Computed values

[r2SCAN on r2SCAN+rVV10 geometries] aminated m-HfO2(001) with 3.8 bridging NH2/nm² and 3.8 bridging OH/nm², Hf atom (bonded to 4 N, and to O and N of the surface) of intact adsorbed Hf(NMe2)4, coverage 0.95 per nm² (remark: the surface is metastable, as it has a lower form; at best metastable, as a reacted form is lower): ground-state q_Bader(Hf) = 2.44 e, q_Bader(Hf) with the core hole (hole charge included) = 2.45 e, change in adsorbate Bader electron population from the ground state to the core-hole state (overestimates electron transfer) = 0.24
[transition-state theory with Eckart tunneling on PBE0-D3(BJ)//ωB97X-D3(BJ)] homogeneous gas-phase protolytic reaction between Ta(CH3)3Cl2 and PH3 producing Ta(CH3)3(PH2)Cl and HCl (remark: the same calculation in ωB97M-V missed its lab check on rates): log₁₀ of the rate coefficient in cm³ molecule⁻¹ s⁻¹ at 100 °C in the high-pressure limit = -31.7, log₁₀ of the rate coefficient in cm³ molecule⁻¹ s⁻¹ at 200 °C in the high-pressure limit = -27.8, log₁₀ of the rate coefficient in cm³ molecule⁻¹ s⁻¹ at 300 °C in the high-pressure limit = -25.2, log₁₀ of the rate coefficient in cm³ molecule⁻¹ s⁻¹ at 400 °C in the high-pressure limit = -23.3
[DFT (PBEsol)] α-quartz SiO2(0001) with 9.7 geminal silanols per nm², band of the O-H stretch of hydrogen-bonded OH bonded to Si (the higher in wavenumber of 2 such; one mode per cell) at the reacting site after the step O-H* + SiMe3(NMe2) → O-SiMe3* + HNMe2, 1.4 nm² cell (remark: the product may have lower forms): average length of the stretching bonds = 0.995 Å
[r2SCAN meta-GGA] amorphous In-Ga-Zn oxide (In:Ga:Zn = 1:4:1), Zn atom (bonded to 4 O; 3.25 Å from the defect) at interstitial H (charge +1; as a hydroxyl; nearest metals Ga at 2.4 Å, Ga at 2.4 Å, Ga at 2.7 Å, In at 3.1 Å and Ga at 3.1 Å) (remark: such values missed their lab check; a learned potential made the glass): ⁶⁷Zn quadrupole coupling C_Q (eQV_zz/h) = 20.7 MHz, electric field gradient asymmetry parameter = 0.58